With HSE, we obtain for Ba<sub>3</sub>OTe<sub>2</sub> in P-3m1 a calculated band gap E<sub>g</sub> of 2.02 eV.